RPBE ΔSCF on r2SCAN+rVV10 geometries run on clean (100) surface of copper, F atom (bonded to C; one of 6 alike) of intact adsorbed hexafluoroacetylacetone (enol), adsorption density 0.99 nm⁻² (remark: its lab check passed, but had no case like this) finished: F 1s binding energy (referenced to the Fermi level, calibrated to one measured line) = 687.19 eV
r2SCAN ΔSCF on r2SCAN+rVV10 geometries run on bare GaAs (110) substrate, F atom (bonded to C; F-C 1.40 Å; one of 2 alike) of intact adsorbed hexafluorobutadiene, adsorption density 0.74 nm⁻² (remark: its lab check passed, but had no case like this) finished: F 1s core ionization energy (relative to the vacuum level of the surface with no adsorbate, calibrated using one experimental peak) = 690.84 eV